Computed values

Formula & Symmetry & Case & Method & Calculated E$_{gap}$ at the surface [eV] \\
\hline
K2PdCl4 & P4/mmm & (100) surface, ending in half a plane of K over 2 Cl & r2SCAN+rVV10 & 1.64 \\
monoclinic SiP$_{2}$O$_{7}$ (001) surface & P2$_{1}$/c & terminated by O over O & r2SCAN & 5.30 \\
In4Se3S & Pmn21 & (010) surface, ending in 2 In over 2 Se & r2SCAN+rVV10 & 0.82 \\
Gd(NO3)(OH)2 & P21 & (10-1) surface, ending in half a plane of O over N (out of NO), O (out of GdO), O, Gd (out of GdO), O (out of NO), H, H, half a plane of O and 2 O & r2SCAN+rVV10 & 3.34 \\
CrNbO$_{4}$ (001) surface & C2/m & terminated by 2 O over Cr & r2SCAN+U & 2.01 \\
BaY$_{2}$S$_{4}$ (100) surface & Pnma & terminated by Ba over S & r2SCAN+rVV10 & 2.09 \\
KLuS$_{2}$ (10$\bar{1}$1) surface & R$\bar{3}$m & terminated by a half-occupied layer of K over S & r2SCAN & 2.70 \\
B1 ScN (110) surface & - & terminated by a half-occupied layer of ScN over ScN & r2SCAN & 0.33 \\